Calculated properties

(10-10) hexagonal Ti6CoS2 surface (space group #189), 11.6 Å slab | DFT-PBEsol | electron work function 3.66 eV